Computed values

At the GGA-PBEsol level, Fe2CoMn3 [P2/m, #10] (remark: not the ground state; doubtful) shows an atomic volume of 10 A^3/atom.
According to MACE-MPA-0 (machine-learned potential), Ag2CeN2 [P-3m1, #164] (-2.4% (0001) biaxial strain) has an atomic volume of 16 A^3/atom.
According to r2SCAN meta-GGA, Mo2Sn2C [P63/mmc, #194] has an atomic volume of 17 A^3/atom.
According to GGA-PBEsol, Ti3Ru2Tl3 [P-62m, #189] has an atomic volume of 18 A^3/atom.